DFT results

compound	symmetry	system	theory	result	experiment
Mn-Ir compound MnIr$_4$	I4/m	(121) facet	DFT-r2SCAN	WF 5.20 eV	-
Ba2MgTe3	Pnma	compare: mixture	LDA against the same mixture relaxed again	LDA energy relative to the mixture of competing phases -20 meV per atom	-
Sc2Ti3Si4	P21/c	-	DFT-r2SCAN	mass per unit volume 3.88 g/cm^3; energy above the convex hull of competing phases -33 meV per atom; cohesive energy (E$_{coh}$) 5.40 eV/atom; density of states at the Fermi level 0.70 per eV per atom	-
scandium iron rhodium boride (Sc$_2$FeRh$_5$B$_2$)	P4/mbm	-	DFT-r2SCAN	enthalpy of formation -0.81 eV/atom	-
SrMn2As2	P-3m1	-	DFT-r2SCAN	calculated band gap 0.41 eV	-
yttrium rhodium germanide (Y$_2$Rh$_{12}$Ge$_7$)	P$\bar{6}$	-	DFT-r2SCAN	magnetic moment per atom 0.00 Bohr magnetons per atom	-
lutetium nickel arsenide (LuNi$_4$As$_2$)	P4$_2$/mnm	-	DFT-r2SCAN	enthalpy of formation -0.62 eV/atom	-
β′-Ni$_2$TiAl	-	-	DFT-r2SCAN	mass per unit volume 6.40 g/cm^3; energy above the convex hull of competing phases -53 meV per atom; cohesive energy (E$_{coh}$) 5.02 eV/atom; density of states at the Fermi level 0.83 per eV per atom	density = 6.38 g/cm³ (DO3)
defect chalcopyrite HgGa2Se4	I-4	-	DFT-r2SCAN	shear modulus G 21 GPa; Young's modulus (Y) 53 GPa	-
Sr4CaCl10	I4/m	-	r²SCAN+rVV10	B$_0$ 41 GPa	-
barium yttrium manganese oxide (Ba$_5$Y$_8$Mn$_4$O$_{21}$)	I4/m	(121) facet	DFT-r2SCAN	E$_{surf}$ 1.10 J m⁻²	-
iron aluminum boride (Fe$_6$Al$_2$B)	P$\bar{6}$2m	(10$\bar{1}$0) facet	DFT-r2SCAN	E$_{surf}$ 2.04 J m⁻²	-